Calculated properties

According to r²SCAN, ThPuO4 [R-3m, #166] has a magnetic moment at the Pu site of 3.67 Bohr magnetons.
At the r2SCAN+rVV10 level, ErBi [Fm-3m] shows a shear modulus μ of 40.1 GPa, a Young's modulus of 99.2 GPa, a ν of 0.24, a D_calc of 10.4 g cm⁻³, a bulk modulus of 63.3 GPa and a universal elastic anisotropy (AU) of 1.1.
According to r²SCAN, Y3Ni2Zn4 [C2/m, #12] has an unscreened plasma frequency of 4.44 eV, a Fermi velocity vF (rms) of 4.36 ×10⁵ m/s, a product of resistivity and mean free path of 11.8 ×10⁻¹⁶ Ω m², a lowest free-carrier plasma energy of 3.88 eV, a maximum plasma energy ħω_p of 5.17 eV and a ρλ product along the best axis of 9.54 ×10⁻¹⁶ Ω m².
According to r²SCAN, Nb5V2Mo4 [C2/m, #12] has an enthalpy of formation of -0.05 eV atom⁻¹.
According to r²SCAN, ZrCrP [Pnma, #62] has an EFG Vzz (Zr) of 2.40 ×10²¹ V/m², an electric field gradient asymmetry η at the zirconium nucleus of 0.88, a magnitude of CQ(Zr) of 10.2 MHz, a max. NQR freq. (Zr) of 2.76 MHz, an EFG Vzz (Cr) of 1.39 ×10²¹ V/m² and an electric field gradient asymmetry η at the chromium nucleus of 0.96.
According to r2SCAN+U, Mn5(PO4)2(P2O7)2 [P21/c] has a μ_0M_s of 0.56 T and a degree of spin polarisation at the Fermi energy of 100 %.
According to r²SCAN, KUO2(NO3)3 [C2/c] has an elastic constant C11 of 31.8 GPa, an elastic constant C12 of 9.3 GPa, an elastic constant C13 of 10.3 GPa, an elastic constant C22 of 15.9 GPa, an elastic constant C23 of 13.0 GPa and an elastic constant C33 of 25.7 GPa.
According to r²SCAN, the 193Ir Mössbauer spectrum of Sr2Ir2AlSi [P4mm, #99] has an Ir isomer shift δ (vs. Ir metal) of 0.10 mm/s.
At the r²SCAN level, FeIr3Al4 [I4/mmm] shows an unscreened plasma frequency of 5.38 eV, a Fermi velocity vF (rms) of 9.38 ×10⁵ m/s, a product of resistivity and mean free path of 16.2 ×10⁻¹⁶ Ω m², a lowest free-carrier plasma energy of 5.25 eV, a maximum plasma energy ħω_p of 5.44 eV and a ρλ product along the best axis of 15.8 ×10⁻¹⁶ Ω m².
According to r2SCAN+rVV10, Zr3Br4Cl2 [P3m1, #156] has an in-plane (ab) hole effective mass of 0.47 m0.
At the r²SCAN level, CdZn4Se4S [Imm2, #44] shows a shear modulus μ of 27.0 GPa, a Young's modulus of 71.0 GPa, a ν of 0.32, a D_calc of 5.17 g cm⁻³, a bulk modulus of 64.3 GPa and a universal elastic anisotropy (AU) of 0.86.
At the HSE06 level, Fr2EuH4 [I4/mmm] shows a calculated lowest direct bandgap of 1.84 eV.
At the r²SCAN level, Cd4Be3Si3O12S [P-43n, #218] shows an enthalpy of formation of -2.42 eV atom⁻¹.
At the r2SCAN+rVV10 shifted to the HSE06 gap level, C14H13N3OS [P-1, #2] shows a n(589 nm) at 52° from the a axis of 1.57, a 589 nm refractive index for polarization 36° off the c-axis of 1.99 and a n(589 nm) at 39° from the a axis of 2.05.
At the r2SCAN+U+rVV10 level, Rb4CoBr6 [Cc, #9] shows a mean Bader effective charge QB of Rb of 0.85 e, a mean Bader effective charge QB of Co of 1.07 e and a mean Bader effective charge QB of Br of -0.74 e.
At the HSE06 level, MgNi2TeO6 [P2_1/c, #14] shows a calculated lowest direct bandgap of 4.06 eV and a calculated band gap with SOC of 4.04 eV.